First-principles data

1. Y20RbGe18Te2 [No. 65]: r2SCAN formation enthalpy -1.01 eV atom⁻¹
2. GeSi8C9 [No. 157]: r2SCAN+rVV10 formation enthalpy -0.24 eV atom⁻¹
3. InAs3O9 [P-6c2], (10-12) surface: r2SCAN (remark: perhaps lowered by a distortion) surface energy 0.63 J/m^2
4. PdGa2 [Im-3m]: r2SCAN bulk modulus B0 111 GPa
5. Be2Li6O5 [No. 5], neutral Be vacancy (VBe), Be-rich: r2SCAN E_form 7.15 eV
6. CsTaO3 [P21/c]: r2SCAN+rVV10 theoretical electronic band gap 4.75 eV
7. Al15Zn16Si2As15S16 [No. 160]: r2SCANh formation enthalpy -0.79 eV atom⁻¹
8. TlIn3Ge4O14 [R-3m]: r2SCAN cell volume per atom 10.6 Å³/atom